Zr-for-Cu substitution at the (211) twin boundary in θ-CuAl₂, 1 solute atom per 0.74 nm² / PBEsol (remark: not checked against measurements; a lower, rearranged form isn't counted; may depend strongly on the coverage) / change in ideal work of separation per segregant atom, Rice-Wang thermodynamic model, segregant remaining at its as-fractured site (negative if embrittling) 0.17 eV
Mn-segregated Mo(110)/Ru(0001) coincidence interface, interfacial solute density of one atom per 1.05 nm², 15:16 surface cells in coincidence at 24.7°, ruthenium layer strained by 3% and 0.9% / RPBE (remark: the same calculation in r2SCAN missed its lab check; an idealized interface, with no sites tried inside the Ru) / change in ideal work of separation per segregant atom, Rice-Wang thermodynamic model, segregant on the Ru fracture surface (negative if embrittling) 0.12 eV
Rh solute at the Σ11 (332)/[1-10] symmetrical tilt grain boundary of bcc Mo, 1 solute atom per 0.93 nm² / RPBE (remark: only its sign in r2SCAN was checked against measurements) / change in Griffith work of interfacial separation per solute atom (Rice-Wang, negative if embrittling), solute at the energetically preferred site on either fracture surface 0.19 eV